Computed values

formula  symmetry  system  theory  substitution energy E_sub [eV]
LaRhPdGa₂  I4̄m2  substitutional Ag on the Pd site, 1/5 substitution  optB88-vdW  1.4
NiAl₈  I4/mmm  substitutional Ga on the Al site (next to 11 Al and 1 Ni), 1/24 substitution  PBEsol  0.1